First-principles data

With AM05, we obtain for Cu2Zr2GeSiAs2 in P-4m2 a DOS near EF (about ±0.4 eV) of 0.205 states/eV per atom.
With DFT (r2SCAN), we obtain for a neutral vacancy on the Ni sublattice (site 1 of 2) in NiPdPtFe in Amm2 (32-atom host supercell, chemical potentials taken from the elemental phases) a formation energy of 1.43 eV.
Calculations on the (010) Ni3AsS surface in Pmc21 (12.9 Å slab) with MS-PBEl yield an E_vac − EF of 4.67 eV.
With PET-OMat-S+D3(BJ) (machine-learned potential), we obtain for a neutral vacancy on the I sublattice in AuRb4ICl2 in P2/m (32-atom host supercell, chemical potentials taken from the elemental phases) a formation energy of 3.64 eV.
With hybrid DFT (HSE06), we obtain for the (010) surface of SrLaCuSe3 in P21/m (8.2 Å film) a conduction band minimum below the vacuum level of 2.68 eV.
Calculations on P replacing Zn in kesterite-type CZGeS (substitution level 1/5) with DFT (r2SCAN) yield a total spin magnetic moment of the cell of 1 Bohr magnetons and a maximum local spin moment of 0.287 Bohr magnetons.
Calculations on the (001) Ag4Au3Mg2 surface in C2/m (8.1 Å slab) with hybrid DFT (HSE06) yield a DOS near EF (about ±0.2 eV) of 0.300 states/eV per atom.
Calculations on the (11-20) Ga2BP3 surface in P3m1 (3.6 Å slab) with r2SCAN+D3(BJ)-ATM yield a valence band maximum below the vacuum level of 5.92 eV.